An O atom (bonded to 3 In; 3.17 Å from the defect) at interstitial H (charge -1; as a hydroxyl; nearest metals Zn at 2.5 Å, Ga at 2.7 Å, In at 2.7 Å, Zn at 2.7 Å and In at 2.9 Å) in amorphous 3:1:1 indium-gallium-zinc oxide was studied in LAK on r2SCAN geometries (remark: such values missed their lab check; a learned potential made the glass; it may ionize in a larger cell; metals trap two of the electrons, and in HSE06 such forms are almost never as stable as charge +1), where its NQCC C_Q for ¹⁷O equals 5.23 MHz.
An O atom (bonded to 2 In and 1 Ga at 1.81 to 2.17 Å) (the higher in coupling of 2 such) in a-InGaO (In:Ga = 1:1) (no defects, quench #7) was studied in LAK on r2SCAN geometries (remark: such values missed their lab check; a learned potential made the glass), where its NQCC C_Q for ¹⁷O equals 5.02 MHz.
An O atom (bonded to 3 In; 3.42 Å from the defect) at interstitial H (charge -1; as a hydroxyl; nearest metals Ga at 2.4 Å, In at 2.7 Å, Ga at 2.8 Å, Ga at 3.0 Å and Ga at 3.0 Å) in amorphous 3:2:1 indium-gallium-zinc oxide was studied in LAK on r2SCAN geometries (remark: such values missed their lab check; a learned potential made the glass; metals trap two of the electrons, and in HSE06 such forms are almost never as stable as charge +1), where its NQCC C_Q for ¹⁷O equals 5.54 MHz.
Within HSE06 on r2SCAN geometries, an O atom (bonded to 3 In; 3.84 Å from the defect) at an O vacancy holding two H (charge 0; as two H on metals; the missing O was bonded to 2 In and 1 Zn; nearest metals Zn at 1.9 Å, In at 2.2 Å, In at 2.4 Å, Zn at 3.2 Å and In at 3.4 Å) in a-InZnO (In:Zn = 5:1) (remark: such values missed their lab check; a learned potential made the glass; the structure isn't a minimum in HSE06) is found to have a NQCC C_Q for ¹⁷O of 5.91 MHz.
An O atom (bonded to 2 In, 1 Ga and 1 Zn; 2.60 Å from the defect) at an O vacancy with one H 2.3 Å away (charge -1; as H on metal; the missing O was bonded to 2 In and 1 Zn; the metals nearest to the vacant site are In at 1.6 Å, In at 1.8 Å, Zn at 2.3 Å, Zn at 2.8 Å and Zn at 3.3 Å) in amorphous 2:1:2 indium-gallium-zinc oxide was studied in DFT (r2SCAN) (remark: such values missed their lab check; a learned potential made the glass; metals trap two of the electrons, and in HSE06 such forms are almost never as stable as charge +1), where its NQCC C_Q for ¹⁷O equals -2.97 MHz and its quadrupole asymmetry parameter η equals 0.68.
Within r2SCAN with semicore states, an O atom (bonded to 2 In and 1 Ga at 1.89 to 2.10 Å) in a-InGaO (In:Ga = 1:2) (no defects, quench #5) (remark: such values missed their lab check; a learned potential made the glass) is found to have a NQCC C_Q for ¹⁷O of 4.98 MHz.
An O atom (neighbours Ga at 1.87 Å (which has 4 O), Zn at 1.97 Å (4 O), Zn at 2.08 Å (4 O), Ga at 2.10 Å (5 O); 2.49 Å from the defect) at interstitial H (charge -1; as H on metal; nearest metals Ga at 1.7 Å, Zn at 1.8 Å, Ga at 2.8 Å, Ga at 3.0 Å and Ga at 3.1 Å) in amorphous 1:4:1 indium-gallium-zinc oxide was studied in DFT (r2SCAN) (remark: such values missed their lab check; a learned potential made the glass; usually not the lowest form at this charge), where its NQCC C_Q for ¹⁷O equals -2.78 MHz and its quadrupole asymmetry parameter η equals 0.29.
An O atom (bonded to 2 Ga and 2 Zn; 2.64 Å from the defect) at an O vacancy (charge +2; the missing O was bonded to 2 Ga and 1 Zn; nearest metals Ga at 1.9 Å, Zn at 2.3 Å, Ga at 2.6 Å, Zn at 3.2 Å and Zn at 3.2 Å) in amorphous 1:2:1 indium-gallium-zinc oxide was studied in HSE06 on r2SCAN geometries (remark: such values missed their lab check; a learned potential made the glass), where its NQCC C_Q for ¹⁷O equals 2.55 MHz.
Within DFT (r2SCAN), an O atom (bonded to 1 Ga and 2 Zn; to 1 Ga and 3 Zn without the defect; 3.60 Å from the defect) at interstitial H (charge +1; as a hydroxyl; nearest metals Zn at 2.4 Å, Zn at 2.5 Å, Zn at 2.5 Å, Zn at 2.6 Å and Zn at 2.8 Å) in a-GaZnO (Ga:Zn = 1:5) (remark: such values missed their lab check; a learned potential made the glass; includes a lasting rearrangement of the glass) is found to have a NQCC C_Q for ¹⁷O of 3.96 MHz and a quadrupole asymmetry parameter η of 0.33.
An O atom (bonded to 2 In and 2 Zn; 2.88 Å from the defect) at an O vacancy holding one H (charge -1; as H on metal; the missing O was bonded to 1 In and 3 Zn; nearest metals Zn at 1.7 Å, Zn at 1.9 Å, In at 2.1 Å, Zn at 2.6 Å and Zn at 2.9 Å) in a-InZnO (In:Zn = 1:5) was studied in HSE06 on r2SCAN geometries (remark: such values missed their lab check; a learned potential made the glass; it may ionize in a larger cell; metals trap two of the electrons, and in HSE06 such forms are almost never as stable as charge +1), where its NQCC C_Q for ¹⁷O equals -1.53 MHz.
An O atom (bonded to 3 Ga; 3.60 Å from the defect) at interstitial H (charge +1; as a hydroxyl; nearest metals Ga at 2.5 Å, Ga at 2.6 Å, Ga at 2.6 Å, Ga at 2.7 Å and Ga at 3.3 Å) in a-GaZnO (Ga:Zn = 5:1) was studied in LAK on r2SCAN geometries (remark: such values missed their lab check; a learned potential made the glass; includes a lasting rearrangement of the glass), where its NQCC C_Q for ¹⁷O equals -4.48 MHz.
Within DFT (r2SCAN), an O atom (bonded to 1 In and 3 Ga; to 1 In and 2 Ga without the defect; 3.53 Å from the defect) at an O vacancy holding two H (charge +2; as one H on metal and a hydroxyl; the missing O was bonded to 1 In and 2 Ga; nearest metals Ga at 1.9 Å, In at 1.9 Å, Ga at 3.1 Å, Ga at 3.2 Å and Ga at 3.6 Å) in amorphous 2:3:1 indium-gallium-zinc oxide (remark: such values missed their lab check; a learned potential made the glass; includes a lasting rearrangement of the glass) is found to have a NQCC C_Q for ¹⁷O of -2.48 MHz and a quadrupole asymmetry parameter η of 0.84.
Within LAK on r2SCAN geometries, an O atom (bonded to 1 In and 3 Zn; 3.92 Å from the defect) at interstitial H (charge -1; as H on metal; nearest metals Zn at 1.6 Å, Zn at 1.9 Å, Zn at 2.7 Å, Ga at 2.9 Å and Zn at 3.3 Å) in amorphous 1:3:6 indium-gallium-zinc oxide (remark: such values missed their lab check; a learned potential made the glass; usually not the lowest form at this charge; includes a lasting rearrangement of the glass) is found to have a NQCC C_Q for ¹⁷O of 2.82 MHz.
Within HSE06 on r2SCAN geometries, an O atom (bonded to 1 Ga and 3 Zn; 2.95 Å from the defect) at interstitial H (charge +1; as a hydroxyl; nearest metals Ga at 2.4 Å, Zn at 2.5 Å, Ga at 2.6 Å, Zn at 3.1 Å and Zn at 3.1 Å) in a-GaZnO (Ga:Zn = 1:1) (remark: such values missed their lab check; a learned potential made the glass; includes a lasting rearrangement of the glass) is found to have a NQCC C_Q for ¹⁷O of 1.96 MHz.
An O atom (bonded to 2 Ga and 1 Zn; 3.70 Å from the defect) at an O vacancy with one H 2.5 Å away (charge -1; as H on metal; the missing O was bonded to 2 In and 2 Zn; the metals nearest to the vacant site are In at 1.7 Å, Zn at 1.8 Å, In at 2.1 Å, Zn at 2.3 Å and Ga at 3.4 Å) in amorphous InGaZnO4 of low density (5.24 g/cm³) was studied in LAK on r2SCAN geometries (remark: such values missed their lab check; a learned potential made the glass; it may ionize in a larger cell; metals trap two of the electrons, and in HSE06 such forms are almost never as stable as charge +1), where its NQCC C_Q for ¹⁷O equals 4.09 MHz.
An O atom (bonded to 2 In and 2 Ga; 2.58 Å from the defect) at an O vacancy (charge 0; the missing O was bonded to 3 In and 1 Ga; nearest metals In at 1.8 Å, In at 2.0 Å, Ga at 2.1 Å, In at 2.7 Å and Ga at 3.7 Å) in amorphous In-Ga oxide (In:Ga = 3:1) was studied in HSE06 on r2SCAN geometries (remark: such values missed their lab check; a learned potential made the glass; it may ionize in a larger cell), where its NQCC C_Q for ¹⁷O equals 3.07 MHz.
An O atom (bonded to 3 In and 1 Zn; 3.62 Å from the defect) at an O vacancy (charge +2; the missing O was bonded to 4 In; nearest metals In at 2.0 Å, In at 2.2 Å, In at 2.3 Å, In at 2.3 Å and Ga at 3.4 Å) in amorphous In-Ga-Zn oxide (In:Ga:Zn = 10:1:1) was studied in HSE06 on r2SCAN geometries (remark: such values missed their lab check; a learned potential made the glass; the sign means little, as η is near 1), where its NQCC C_Q for ¹⁷O equals 3.03 MHz.
An O atom (bonded to 1 Ga and 2 Zn; to 1 Ga and 3 Zn without the defect; 2.66 Å from the defect) at an O vacancy (charge +2; the missing O was bonded to 4 Zn; nearest metals Zn at 2.4 Å, Zn at 2.5 Å, Zn at 2.7 Å, Zn at 2.8 Å and Zn at 3.2 Å) in a-GaZnO (Ga:Zn = 1:2) was studied in LAK on r2SCAN geometries (remark: such values missed their lab check; a learned potential made the glass), where its NQCC C_Q for ¹⁷O equals 5.25 MHz.
An O atom (bonded to 3 Ga at 1.85 to 1.90 Å) in a-GaZnO (Ga:Zn = 2:1) (no defects, quench #6) was studied in r2SCAN with semicore states (remark: such values missed their lab check; a learned potential made the glass), where its NQCC C_Q for ¹⁷O equals 5.77 MHz.
An O atom (bonded to 1 In and 2 Ga; 3.12 Å from the defect) at an O vacancy (charge 0; the missing O was bonded to 4 In; nearest metals In at 1.8 Å, In at 2.1 Å, In at 2.3 Å, In at 2.7 Å and Ga at 3.7 Å) in amorphous In-Ga oxide (In:Ga = 2:1) was studied in DFT (r2SCAN) (remark: such values missed their lab check; a learned potential made the glass), where its NQCC C_Q for ¹⁷O equals 5.70 MHz and its quadrupole asymmetry parameter η equals 0.11.
Within DFT (r2SCAN), an O atom (bonded to 4 Zn; 3.69 Å from the defect) at interstitial H (charge -1; as a hydroxyl; nearest metals Zn at 2.5 Å, Zn at 2.6 Å, Zn at 2.6 Å, Ga at 2.7 Å and In at 2.7 Å) in amorphous 2:1:3 indium-gallium-zinc oxide (remark: such values missed their lab check; a learned potential made the glass; it may ionize in a larger cell; metals trap two of the electrons, and in HSE06 such forms are almost never as stable as charge +1) is found to have a NQCC C_Q for ¹⁷O of -2.23 MHz and a quadrupole asymmetry parameter η of 0.31.
Within r2SCAN with semicore states, an O atom (bonded to 3 In and 1 Zn at 1.94 to 2.35 Å) (the higher in coupling of 2 such) in amorphous In-Zn oxide (In:Zn = 2:1) (defect-free, quenched sample 3) (remark: such values missed their lab check; a learned potential made the glass) is found to have a NQCC C_Q for ¹⁷O of 1.97 MHz.
Within DFT (r2SCAN), an O atom (bonded to 2 In and 2 Zn; 2.69 Å from the defect) at an O vacancy with two H 4.1 and 4.2 Å away (charge 0; as two H on metals; the missing O was bonded to 4 In; the metals nearest to the vacant site are In at 2.3 Å, In at 2.6 Å, In at 2.6 Å, In at 2.8 Å and Zn at 3.0 Å) in a-InZnO (In:Zn = 1:2) (remark: such values missed their lab check; a learned potential made the glass) is found to have a NQCC C_Q for ¹⁷O of 3.55 MHz and a quadrupole asymmetry parameter η of 0.64.
An O atom (bonded to 3 Ga; 2.82 Å from the defect) at an O vacancy holding one H (charge -1; as H on metal; the missing O was bonded to 1 In and 2 Ga; nearest metals Ga at 1.3 Å, Ga at 2.0 Å, In at 2.2 Å, Ga at 3.5 Å and Ga at 3.6 Å) in a-InGaO (In:Ga = 1:5) was studied in HSE06 on r2SCAN geometries (remark: such values missed their lab check; a learned potential made the glass; metals trap two of the electrons, and in HSE06 such forms are almost never as stable as charge +1), where its NQCC C_Q for ¹⁷O equals 7.22 MHz.
Within DFT (r2SCAN), an O atom (bonded to 3 Zn; 3.35 Å from the defect) at interstitial H (charge -1; as H on metal; nearest metals Zn at 1.7 Å, Zn at 1.8 Å, Zn at 2.8 Å, Zn at 3.0 Å and In at 3.0 Å) in amorphous 1:1:2 indium-gallium-zinc oxide (remark: such values missed their lab check; a learned potential made the glass; usually not the lowest form at this charge) is found to have a NQCC C_Q for ¹⁷O of 4.09 MHz and a quadrupole asymmetry parameter η of 0.21.
Within LAK on r2SCAN geometries, an O atom (bonded to 3 In at 2.08 to 2.12 Å) in amorphous 4:1:1 indium-gallium-zinc oxide (no defects, quench #7) (remark: such values missed their lab check; a learned potential made the glass) is found to have a NQCC C_Q for ¹⁷O of 5.18 MHz.
An O atom (bonded to 2 In and 2 Zn at 2.02 to 2.41 Å) in amorphous In-Zn oxide (In:Zn = 1:3) (defect-free, quenched sample 5) was studied in LAK on r2SCAN geometries (remark: such values missed their lab check; a learned potential made the glass; the sign means little, as η is near 1), where its NQCC C_Q for ¹⁷O equals 2.61 MHz.
An O atom (bonded to 3 Ga at 1.82 to 1.95 Å) in amorphous Ga2O3 (defect-free, quenched sample 6) was studied in LAK on r2SCAN geometries (remark: such values missed their lab check; a learned potential made the glass), where its NQCC C_Q for ¹⁷O equals 4.30 MHz.
An O atom (bonded to 1 Ga and 2 Zn; 3.20 Å from the defect) at interstitial H (charge +1; as a hydroxyl; nearest metals Ga at 2.6 Å, In at 2.7 Å, In at 2.8 Å, In at 2.9 Å and Zn at 3.3 Å) in amorphous In-Ga-Zn oxide (In:Ga:Zn = 5:1:6) was studied in LAK on r2SCAN geometries (remark: such values missed their lab check; a learned potential made the glass), where its NQCC C_Q for ¹⁷O equals 4.86 MHz.